DFT results

r2SCAN+rVV10 run on one Au atom on free-standing monolayer 1T-HfSe2 with two Se vacancies, one in each face and as close as they can be (remark: this method missed its lab check; the empty opening is metastable) finished: binding energy at the most stable site, relative to the free atom (positive = bound) = 4.82 eV, penetration transition-state energy vs. free atom = -3.94 eV, lowest-energy-site energy with respect to bulk gold = -1.00 eV, ETS for penetration vs. bulk Au = -0.13 eV, most favorable site energy, adatom on the perfect sheet as reference = -3.38 eV, energy relative to an adatom on the pristine sheet at the transition state for passing through = -2.51 eV
LAK on r2SCAN geometries run on amorphous mixed oxide of indium, gallium and zinc in the atomic proportions 1:2:1, In atom (bonded to 6 O; 3.98 Å from the defect) at an O vacancy (charge +2; the missing O was bonded to 2 In and 1 Ga; nearest metals Ga at 2.0 Å, In at 2.0 Å, In at 2.9 Å, In at 3.4 Å and Ga at 3.5 Å) (remark: such values missed their lab check, which had only other elements; a learned potential made the glass; includes a lasting rearrangement of the glass) finished: QCC C_Q for In-115 = -175 MHz
CCSD(T)//ωB97X-D3(BJ) run on gas-phase dissociative electron attachment e⁻ + AlMe(NCO) → Al(NCO) + CH3⁻ (remark: not checked against measurements) finished: thermochemical reaction threshold ΔE(0 K) = 1.42 eV
DFT (r2SCAN) run on Al in Fm-3m, in tension along [100], other stresses relaxed (remark: past the first instability in r2SCAN) finished: bond length d of the most stretched Al–Al pair at a tensile strain of 35% = 3.299 Å, bond length d of the most stretched Al–Al pair at a tensile strain of 37.5% = 3.338 Å
ωB97M(2)//PBE0-D3(BJ) run on gas-phase reaction [Ba(NMe2)2]2 → 2 Ba(NMe2)2 (remark: not checked against measurements) finished: ΔH_diss(298 K) = 226.6 kJ mol⁻¹
RPBE ΔSCF on r2SCAN+rVV10 geometries run on gaseous hafnium tetrabromide (HfBr4), Hf atom (bonded to 4 Br), isolated molecule (remark: its lab check passed, but lacked some of these elements; its calibration, in a metal, may not carry over; less sure for a transition metal in a compound) finished: hafnium 4f7/2 ionisation energy referred to the vacuum level and calibrated against one measured line = 23.48 eV
scalar-relativistic r2SCAN run on pair of neutral Cu and Pd atoms in vacuum, lowest electronic state found, head-on collision, vs. center-of-mass energy (remark: not checked against measurements) finished: minimum interatomic separation R_min in a collision at 1000 eV = 0.610 Å, minimum interatomic separation R_min in a collision at 3000 eV = 0.4402 Å
DFT (LDA) run on a bilayer of α-In2Se3-type Ga2S3 (fourfold side up) on α-In2Se3-type Ga2S3 (fourfold side down) in AbBcA BcAaB stacking, sites lettered from the bottom, anions in capitals (remark: not checked against measurements) finished: vertical distance between the nearest atomic planes of adjacent layers = 2.911 Å, interlayer shear mode of rigid layers = 18.4 cm^-1, ω_LBM (rigid layers) = 27.7 cm^-1
rev-vdW-DF2 run on CH3NH2(a) → CH2NH2(a) + H(a) on NiSi(111)-Ni/Si (remark: this method missed its lab check; a much lower path may exist) finished: activation energy from the adsorbed reactant = 1.74 eV, apparent activation energy relative to the gas-phase reactant = 0.27 eV
scalar-relativistic r2SCAN run on pair of neutral Na and Mg atoms in vacuum, lowest electronic state found, interaction energy divided by the bare nuclear Coulomb repulsion (remark: not checked against measurements) finished: screening function at an interatomic distance of 2.4 Å = 0.000708, screening function at an interatomic distance of 2.6 Å = 0.000232, screening function at an interatomic distance of 2.8 Å = -8.97e-05, screening function at an interatomic distance of 3 Å = -0.000291
r2SCAN+rVV10//rev-vdW-DF2 run on CH2OH(a) → HCHO(a) + H(a) on the Ru(0001) facet (remark: not checked against measurements) finished: reaction energy with each species adsorbed separately = -0.47 eV
rev-vdW-DF2 run on surface-bound HCl on silicon-terminated Mo3Si(110) (remark: this method missed its lab check on binding energies) finished: G_ads (harmonic), 10 Pa, 200 °C = 0.70 eV, G_ads (harmonic), 10 Pa, 300 °C = 0.90 eV, G_ads (harmonic), 10 Pa, 400 °C = 1.09 eV
rev-vdW-DF2 run on antiparallel bilayer of BN in Ab Cb stacking, atomic planes listed from the bottom, A/B/C for anions and a/b/c for cations (remark: not checked against measurements) finished: valence-band maximum (VBM) vs. vacuum above the slab = -6.014 eV, vacuum-aligned CBM (top-side vacuum reference) = -1.905 eV
DFT (r2SCAN) run on α-quartz SiO2, vacant silicon site, charge -4, atom: Si with 4 O at 1.54 to 1.67 Å, 3.0 Å from the defect finished: Si Bader charge q (ground state) = 3.17 e, Si Bader charge variation ΔQ with respect to the perfect lattice = -0.06 e
DFT (r2SCAN) run on wurtzite ZnO in P63mc, interstitial Mo (remark: this charge state isn't settled) finished: d_min(Mo–O), q = +3 = 2.07 Å, d_min(Mo–O), q = +2 = 1.91 Å
DFT (r2SCAN) run on a-InZnO (In:Zn = 1:1), O atom (bonded to 1 In and 3 Zn; 3.05 Å from the defect) at an O vacancy holding one H (charge +1; as H on metal; the missing O was bonded to 3 In and 1 Zn; nearest metals Zn at 1.9 Å, In at 2.2 Å, In at 2.6 Å, In at 2.7 Å and Zn at 2.7 Å) (remark: not checked against measurements; a learned potential made the glass; without the cell's charged background, about 0.2 eV higher per unit of positive charge; with the core hole its sign may differ) finished: O 1s binding energy shift in the initial-state approximation, relative to the O mean in the pristine film = 0.37 eV, O 1s binding energy shift without final-state effects, relative to the same atom in the absence of the defect = 0.14 eV
transition-state theory on r2SCAN-D4//PBE0-D3(BJ) run on gas-phase reaction HfCl3(OEt) → HfHCl3 + MeCHO (remark: not checked against measurements; the saddle lies below the separated products) finished: common logarithm of the unimolecular rate coefficient in the high-pressure limit (s⁻¹), 200 °C = -11.5, common logarithm of the unimolecular rate coefficient in the high-pressure limit (s⁻¹), 300 °C = -6.4, common logarithm of the unimolecular rate coefficient in the high-pressure limit (s⁻¹), 400 °C = -3.4
HSE06-D3(BJ)//r2SCAN+rVV10 run on otherwise H-covered Si(110), reaction PH2C(CH3)3(g) → PHC(CH3)3* + H* (dissociative adsorption) at two bonded surface atoms (bare Si and bare Si), 1.25 nm² cell (remark: not checked against measurements) finished: energy of adsorption before reaction, with negative values for bound states = -1.77 eV, ΔE_rxn from the separated reactants to the product = -2.26 eV
HSE06 on r2SCAN+rVV10 geometries run on polar orthorhombic (Pca21) Hf0.5Zr0.5O2 with La on 6.25% of the cation sites and compensating vacancies on 1.56% of the O sites, (001) film at +3% biaxial strain, one quasi-random Hf15Zr15La2O63 cell, uniform polarization reversal with oxygen crossing the cation planes, through Pbcm finished: calculated E_gap (at the transition state) = 4.6 eV
r2SCAN+rVV10//rev-vdW-DF2 run on PF2(a) → PF(a) + F(a) on the (110) face of CsCl-prototype RuSi terminated by both Ru and Si (remark: not checked against measurements) finished: reaction energy with each species adsorbed separately = 0.22 eV
optB88-vdW//rev-vdW-DF2 run on surface step Si3H8* + I* ⟶ SiH3SiH2SiH2* + HI* on tetragonal MoSi2(112) terminated by Si (remark: the same calculation in rev-vdW-DF2 missed its lab check) finished: activation energy Ea (reference: reactants adsorbed separately) = 1.23 eV
ωB97M-V/C-PCM//B3LYP-D4 run on aqueous oxidation of the Si-Si bond of SiH(SiH3)2-SiH3 (a cluster model of silicon) by H2O2 with H3O⁺, +3 explicit H2O, [preassociated etchant] = 1 M, one-step oxidation (remark: this method missed its lab check) finished: ΔGRC relative to isolated reactants (T = 25 °C) = 29.5 kJ mol⁻¹, Gibbs energy of the transition state relative to the separated reactants (2 Si-O bonds form, Si-Si breaks, O-O breaks and 2 H transfers, 25 °C) = 141.2 kJ/mol, Gibbs free energy change from the separated reactants to the product complex at 25 °C = -470.8 kJ mol⁻¹
HSE06 on r2SCAN geometries run on a-InZnO (In:Zn = 2:1), O atom (bonded to 2 In and 1 Zn; 3.22 Å from the defect) at an O vacancy holding one H (charge -1; as H on metal; the missing O was bonded to 3 In and 1 Zn; nearest metals In at 1.8 Å, In at 2.0 Å, Zn at 2.1 Å, In at 3.2 Å and In at 3.4 Å) (remark: such values missed their lab check; a learned potential made the glass; it may ionize in a larger cell; metals trap two of the electrons, and in HSE06 such forms are almost never as stable as charge +1; includes a lasting rearrangement of the glass) finished: ¹⁷O quadrupole coupling constant (C_Q) = 4.94 MHz
ωB97M-V/SMD//B3LYP-D4 with 12 explicit outer waters run on aqueous equilibrium C10H13N2O8³⁻ ⇌ C10H12N2O8⁴⁻ + H⁺, ligand, in any protonation state: ethylenediaminetetraacetate (remark: the method's mean absolute error on like measurements is 1.1 log units) finished: ionisation constant pKa at 25 °C = 17.3, standard Gibbs free energy of reaction at 25 °C = 98.9 kJ mol⁻¹